When tetragonal Cu2FePd (I-4m2) is calculated with LDA, the density of electronic states g(E) within roughly 0.2 eV on either side of the Fermi level is 0.835 states/eV per atom, the average band velocity magnitude at E_F is 2.863 10⁵ m/s, the electron spin polarization in an energy window around E_F is -64.61 %, the shear modulus (VRH average) is 65.73 GPa, the VRH Young's modulus is 177.8 GPa and the elastic stiffness coefficient c11 is 242.1 GPa.

We ran r2SCAN on orthorhombic AuCaIrLa (Amm2) (keeping the CaLaIrNi lattice) and found that its density of electronic states g(E) within roughly 0.2 eV on either side of the Fermi level is 0.506 states/eV per atom and its average band velocity magnitude at E_F is 4.545 10⁵ m/s.

When hexagonal FePdS2 (P-6m2) (at p = 4 GPa) is calculated with HISS, the density of electronic states g(E) within roughly 0.2 eV on either side of the Fermi level is 0.270 states/eV per atom, the electron spin polarization in an energy window around E_F is 64.99 % and the highest spin magnetic moment among all atomic sites is 3.145 μ_B.

We ran PBEsol on orthorhombic AgAu2Ni3Sb2 (Amm2) and found that its density of electronic states g(E) within roughly 0.2 eV on either side of the Fermi level is 0.510 states/eV per atom.

We ran OFR2 on tetragonal NbRu3VW (P4mm) and found that its density of electronic states g(E) within roughly 0.2 eV on either side of the Fermi level is 0.914 states/eV per atom.

We ran HSE06 on cubic CoO6Sr2U (Fm-3m) (remark: doubtful) and found that its density of electronic states g(E) within roughly 0.2 eV on either side of the Fermi level is 0.465 states/eV per atom and its electron spin polarization in an energy window around E_F is -100 %.

We ran HSE06 on monoclinic ordered Sn0.6Ge0.4 (Cm) (under +1.2% shear between [100] and [010]) and found that its density of electronic states g(E) within roughly 0.2 eV on either side of the Fermi level is 0.367 states/eV per atom.

We ran HSE06 on tetragonal Al4CoNi2Pt (I4mm) and found that its density of electronic states g(E) within roughly 0.2 eV on either side of the Fermi level is 0.330 states/eV per atom, its elastic stiffness coefficient c11 is 305.4 GPa, its elastic stiffness coefficient c12 is 90.71 GPa, its elastic stiffness coefficient c13 is 151.8 GPa, its elastic stiffness coefficient c33 is 232.4 GPa and its elastic stiffness coefficient c44 is 116.9 GPa.